First-principles data

SnGe2C3Si2 (P1) / DFT-PBEsol / computed band gap 0.00 eV
W4Cr5 (P-3m1), on the lattice of V5W4 / OFR2 / density of states within about 0.2 eV of the Fermi energy 0.661 states/eV per atom
FrKNaP (P-3m1) / DFT-HSE06 / elastic modulus C33 2.51 GPa / elastic modulus C44 1.46 GPa
K2Cu (P6/mmm) / DFT-PBEsol / formation energy 0.57 eV/atom